gaseous WO2((CH3)3CNH)Cl by ωB97X-D3(BJ) -> dipole moment 5.09 D
extra O atom at an interstitial site near the amorphous HfO2/amorphous InGa3Zn2O8 interface, 0.1 Å into the amorphous HfO2 from interface 2, bonded to 1 Hf + 2 O at charge +2, bonded to 2 Hf + 1 In at charge -2, Fermi level at the VBM of amorphous InGa3Zn2O8, against O2 molecules by HISS (remark: one site in one model; not checked against measurements) -> formation energy (charge +2) -1.85 eV, formation energy (charge +1) -0.67 eV, formation energy (charge 0) 0.50 eV, formation energy (charge -1) 3.41 eV
Si2Cl6 coadsorbed with a pre-existing acetylacetonate adlayer (1.9 acac per nm²) on a Ni/Si-terminated NiSi(111) slab, 1.54 nm² cell, acac: acetylacetonate by rev-vdW-DF2 (remark: this method missed its lab check on clean surfaces) -> adsorption energy (negative if bound) -0.63 eV
solid Fe(C7H7O2)2 (C7H7O2 has SMILES COC([O-])=C1C=CC=C1), molecular solid crystallizing in C2/c, primitive cell containing 4 formula units by r²SCAN+rVV10//rev-vdW-DF2 (remark: the same calculation in rev-vdW-DF2 missed its lab check on differences between like compounds) -> static sublimation energy (no vibrations) 134.5 kJ/mol, sublimation enthalpy at 298 K (estimated as the static energy minus 2RT) 129.5 kJ/mol
SiH3Cl* → SiH2Cl* + H* on F-precovered, Si-terminated tetragonal WSi2(112) (16.9 F/nm²), 1.24 nm² of surface per periodic cell by harmonic transition-state theory on RPBE//rev-vdW-DF2 (remark: the layer has a lower arrangement that the search missed; the barrier may be too high, as the path starts above the reactants' lowest state; the surface itself rearranges; the layer rearranges into a higher form than its reference, and a lower one may exist; may include a further rebuilding of the surface) -> log10 of the reaction probability per collision from the gas (300 °C, if the layer doesn't block it) -33.6
a shorted capacitor of polar (Pca21) HfO2 (001) between Mo(110) electrodes, 8 cation planes thick, bcc Mo strained to fit the film, abrupt single-domain model, polarization counted from cubic fluorite, with 1 O removed for each outermost cation at its top interface, polarized toward the top interface by PBEsol on r²SCAN+rVV10 geometries (remark: not checked against measurements) -> out-of-plane electric field in the film (negative if it opposes the polarization) -5.3 MV/cm
monoclinic zirconia, N_O–N_O complex, charge +1, spin 1/2, on the O site with 3 Zr at a mean 2.09 Å and the O site with 3 Zr at a mean 2.09 Å, about C1 symmetry, nucleus: Zr with 6 O at 2.06 to 2.29 Å and 1 N at 2.21 Å, 2.21 Å from the atom with the most spin by PBEsol on HSE06 geometries (remark: the isotropic part lacks core polarization) -> axial ⁹¹Zr hyperfine coupling b (A∥ = a + 2b) -1.13 MHz
carbon-doped polar orthorhombic ZrO2 (space group Pca2_1), C on 1.56% of anion sites, compensating V_O on 1.56% of O sites, fully relaxed (zero stress), Zr32CO62 supercell, single ferroelectric domain, Voigt axes 1 ∥ long lattice vector and 3 ∥ P counted from fluorite by r²SCAN (remark: not checked against measurements) -> piezoelectric constant e33 -1.02 C/m², piezoelectric constant e31 -1.53 C/m², piezoelectric constant e32 -1.58 C/m², piezoelectric constant e15 -0.18 C/m², piezoelectric constant e24 0.88 C/m²
initially bare W(110), after adsorbing 10.6 Br per nm², 0.85 nm² cell by RPBE//r²SCAN+rVV10 (remark: r2SCAN+rVV10 missed its lab check on level shifts) -> work function 4.62 eV, change in work function from the unmodified surface -0.03 eV
amorphous ternary oxide containing indium and zinc in a mole ratio of 5 to 1, H atom (of a hydroxyl; nearest O at 0.995 and 1.75 Å; its O has In at 2.17 Å (which has 5 O), In at 2.25 Å (6 O), In at 2.28 Å (6 O)) at interstitial H (charge -1; as a hydroxyl; nearest metals In at 2.6 Å, In at 2.6 Å, In at 2.7 Å, Zn at 2.9 Å and In at 2.9 Å) by HSE06 on r²SCAN geometries (remark: such values missed their lab check, which had only other elements; a learned potential made the glass; it may ionize in a larger cell; metals trap two of the electrons, and in HSE06 such forms are almost never as stable as charge +1; includes a lasting rearrangement of the glass) -> quadrupole coupling C_Q of ²H 0.208 MHz, field-gradient asymmetry η 0.04
rock-salt lead selenide (No. 225), B_Pb by HSE -> distance from the B atom to its nearest neighbour, Se (charge +1) 1.95 Å, displacement of the B atom from the lattice site (charge +1) 1.42 Å
one Re adatom on free-standing monolayer 1H-MoS2 with a pore made by emptying the three S columns around one ring by r²SCAN+rVV10 (remark: this method missed its lab check) -> energy relative to the free atom (at the transition state for passing through) -5.67 eV, energy relative to bulk Re (at the transition state for passing through) 2.29 eV, energy relative to an adatom on the pristine sheet (at the transition state for passing through) -3.98 eV
zirconium nitride (ZrN) (No. 225), substitutional Ga on the Zr site at the coherent (111) twin boundary with the mirror plane on the cation layer by RPBE on r²SCAN geometries (remark: not checked against measurements) -> segregation energy (on the site nearest the fault plane, negative if bound) 0.607 eV, segregation energy (on the lowest site near the fault, negative if bound) -0.065 eV
single Sn-for-Ti substitution 1.1 Å under the mixed Si–Ti termination of Ti5Si3(0001) by rev-vdW-DF2 (remark: this method missed its lab check on pure metals; metastable, as a structure with a displaced host atom lies over 1 eV lower) -> substitution energy (Sn taken from solid α-Sn, Ti returned to solid Ti) 2.11 eV, segregation energy (from the like site 3.8 Å deep, negative if this site is favored) -0.61 eV
a-Al2SiO5, one Ne atom, static geometry at the minimum-energy site of one simulation cell, centre 2.59 Å from the closest atom of the guest-free glass, closest contact Ne···O = 2.64 Å by r²SCAN+rVV10 (remark: a learned potential made the glass) -> Bader charge of Ne -0.03 e, largest displacement of an atom of the glass 0.05 Å, strain energy of the glass 0.01 eV
diamond-cubic germanium (No. 227), Bi_Ge–C_Ge complex, at the measured lattice, charge 0, spin 1/2, about C3v symmetry, nucleus: Bi with 1 C at 2.56 Å and 3 Ge at 2.71 to 2.72 Å, part of the defect, 2.56 Å from the atom with the most spin by HSE (remark: the isotropic part lacks core polarization) -> isotropic ²⁰⁹Bi hyperfine coupling a 7680 MHz, axial ²⁰⁹Bi hyperfine coupling b (A∥ = a + 2b) -8.06 MHz
one Ru adatom on unpassivated Si(100) with buckled Si–Si dimers in a p(2×2) arrangement, adsorbate–surface reactions permitted by HSE06+D3(BJ)//r²SCAN+rVV10 (remark: the same calculation in r2SCAN+rVV10 missed its lab check; an atom lies within the surface; it reacts with the surface, and a lower structure may well be missing) -> binding energy against the free atom (positive if bound) 6.58 eV
a-Ir65Ta35, melt-quench model by GGA-PBEsol (remark: a learned potential made the glass) -> shortest distance from Ta to the nearest Ta 2.71 Å, shortest distance from Ta to the nearest Ir 2.44 Å, shortest distance from Ir to the nearest Ir 2.44 Å
the reaction Ni(CH3)Cl* + H* → NiCl* + CH4* on Ni(111) by rev-vdW-DF2 (remark: this method missed its lab check; the saddle is only one stage's, and another may be higher; DFT didn't follow the whole path) -> activation barrier from the separately adsorbed reactants 0.58 eV
fcc Cu Σ5(210)[001] symmetric tilt grain boundary with substitutional Mn, areal density of 1 Mn per 0.14 nm² of interface, extension normal to the interface at 0 K, in-plane cell vectors frozen, 30-site bicrystal, minimum width 3.6 Å, interfaces 12 Å apart, strain relative to the Mn-free bicrystal length, tensile stress positive by GGA-PBEsol (remark: not fully relaxed) -> normal stress (at 23.25% strain) 14.0 GPa, normal stress (at 24% strain) 13.9 GPa
wurtzite aluminum nitride, O_N–Zr_Al complex, charge +1, spin 1/2, about Cs symmetry, nucleus: Zr with 4 N at 2.04 to 2.69 Å and 1 O at 2.20 Å, part of the defect and with the most spin by r²SCAN on HSE06 geometries (remark: hardly checked against measurements for such a metal; much of the isotropic part may be the PAW potential's error; the isotropic part is numerically unsure by about 3 MHz; the orbital term is left out, and may be large; the isotropic part lacks core polarization; in a test radical the isotropic part was over 25% off the all-electron value) -> isotropic ⁹¹Zr hyperfine coupling a 95.3 MHz
a-Ru35Ta65, melt-quench model by LDA on PBEsol geometries (remark: a learned potential made the glass) -> density of states at the Fermi level 0.84 states/(eV atom)
otherwise bare Si(001)-(2×1), reaction F* + H* → HF(g) (recombinative desorption) at facing atoms of two dimer rows (Si-F and Ge-H), cell cross-section 2.36 nm² parallel to the surface by r²SCAN+rVV10 (remark: a bare dimer is flat rather than buckled in some state; a state with two lone dangling bonds may have a lower, spin-polarized form) -> zero-point correction to the reaction energy (to the separated products) -0.04 eV
reaction Cu(Cp)* → Cu* + (Cp)* on Al/Cu-terminated θ-CuAl2(101) by RPBE//rev-vdW-DF2 (remark: this method puts whole depositions too far uphill) -> reaction energy (each species adsorbed separately) 0.01 eV
hafnium silicate (HfSiO4) (No. 141), B_Si–Si_Hf complex, charge -2, spin 1/2, about Cs symmetry, nucleus: B with 4 O at 1.46 to 1.54 Å, part of the defect, 2.41 Å from the atom with the most spin by DD-PBE0 on HSE06 geometries -> isotropic ¹¹B hyperfine coupling a -0.57 MHz, axial ¹¹B hyperfine coupling b (A∥ = a + 2b) 0.61 MHz, quadrupole coupling eQVzz/h of ¹¹B 0.74 MHz, net spin on the atom (in its Voronoi cell) 0.001 electrons
α-quartz SiO2(10-10) with 7.6 vicinal silanols per nm², after replacing 7.6 OH per nm² by Cl, reaction OH(surface) + 1/2 Cl2(g) → Cl(surface) + 1/2 O2(g) + 1/2 H2(g), simulation cell with a 1.31 nm² cross-section parallel to the surface by RPBE//r²SCAN+rVV10 (remark: not checked against measurements) -> mean reaction energy (from zero up to this coverage) 1.94 eV
rutile germanium dioxide (No. 136), Cl_O, q = +1 by HSE06 (partly with r²SCAN force constants) + T-matrix (remark: not checked against measurements; the defect's scattering is probably a little low; a charged defect's resonance can depend on the cell's size; rough, as an atom is too loosely held to be harmonic) -> lowest resonant phonon-scattering frequency (sharp or broad, from the scattering phase shifts) 2.1 THz
gaseous Se(NEtMe)2⁺, doublet, cation of: bis(ethylmethylamido)selenium by ωB97X-D3(BJ) (remark: the ion is at best metastable) -> shortest Se-N distance (center to ligand) 1.748 Å, longest Se-N distance (center to ligand) 1.806 Å, N-Se-N angle 105 degrees
gaseous Mg(OH)(acac), name: (acetylacetonato)(hydroxo)magnesium by binary-encounter-Bethe (BEB) theory on G0W0 levels//ωB97X-D3(BJ) (remark: not checked against measurements) -> total electron-impact ionization cross section at 10 eV 0.120 Å², total electron-impact ionization cross section at 12 eV 0.875 Å², total electron-impact ionization cross section at 15 eV 2.53 Å², total electron-impact ionization cross section at 20 eV 6.66 Å², total electron-impact ionization cross section at 30 eV 12.9 Å², total electron-impact ionization cross section at 50 eV 18.4 Å²
W on Ga's site with added H near the interface of amorphous Al2O3 on β-Ga2O3(-201), at a depth of 7.0 Å inside the β-Ga2O3, measured from interface 1 by r²SCAN (remark: one site in one model; the passivant doesn't stay bonded at the defect; this method missed its lab check) -> O-H bond length (charge state +3) 1.026 Å, harmonic O-H stretch wavenumber (charge state +3) 2574 cm-1, harmonic O-D stretch wavenumber (charge state +3) 1874 cm-1, anharmonic O-D stretch wavenumber (charge state +3) 1555 cm-1
fluorinated (-111) face of monoclinic-phase HfO2 carrying 18.3 fluorine atoms per square nanometer, N atom (bonded to 2 C and Hf, and to Hf of the surface) of intact adsorbed Hf(NEtMe)4, surface concentration Γ = 0.76 nm⁻² by r²SCAN+rVV10 (remark: the surface is metastable, as it has a lower form; a bond of the surface opens) -> bond length N-C 1.48 Å, bond length N-Hf 2.38 Å, bond length N-Hf (to the surface) 2.13 Å, height above the adsorbate-free surface's top heavy atom 2.0 Å
a regular O atom near the interface of amorphous SiO2 on rutile SnO2(101), 3.7 Å into the amorphous SiO2 from interface 1, total charge +1, reaction: O-H → H on another O, sought towards the channel's middle by HISS + transition-state theory with a kT/h prefactor (remark: one path at one site in one model; a higher saddle may be missing; not checked against measurements) -> log10 of the zero-point-corrected reverse rate per second (at 125 °C) -2.0, log10 of the zero-point-corrected reverse rate per second (at 400 °C) 4.3